Simulation summary

Task: estimate the HSE result for Al1 Ga1 N2 in #166 (uniaxially strained by +0.8% along [11-20]).
Answer: theoretical band gap 3.61 eV

Task: estimate the r²SCAN result for Al2 Fe3 Hf1 in #65 (remark: doubtful: the cell isn't fully relaxed).
Answer: near-Fermi-level density of states (DOS, window half-width ≈ 0.4 eV) 0.655 states/eV per atom, spin polarization near the Fermi level -39.76 % and maximum atom-resolved spin moment 2.302 μ_B

Task: estimate the r²SCAN result for Ge2 Sn2 Sr1 in #164.
Answer: near-Fermi-level density of states (DOS, window half-width ≈ 0.2 eV) 0.226 states/eV per atom, direction-averaged ω_p 3.770 eV, Drude plasma frequency for light polarized in the basal plane 4.503 eV, free-carrier plasma energy in the c direction 1.446 eV, orientationally averaged ρλ figure of merit 30.14 10⁻¹⁶ Ω m² and (ρλ)_ab 21.82 10⁻¹⁶ Ω m²

Task: estimate the r²SCAN result for Pb1 Sn4 Te5 in #79.
Answer: formation enthalpy -0.31 eV/atom